Calculated properties

compound	system	theory	remark	ΔI_IR gained per cell (equal-height single line) [km/mol]
(101) surface of α-cristobalite SiO2 with 4.9 Q³ silanols/nm²	gain peak (mostly the O-H stretch of weakly hydrogen-bonded OH bonded to Si) in the infrared difference spectrum (after less before, reacting groups only, field normal to the surface, 20 cm-1 line width) of the step O-SiMe3* + HfCl4 → O-HfCl3* + SiMe3Cl (earlier: SiMe3(NMe2) binds at O-H and loses NMe2 as HNMe2), 1.6 nm² cell	r2SCAN+rVV10	not checked against measurements; the product may have lower forms	63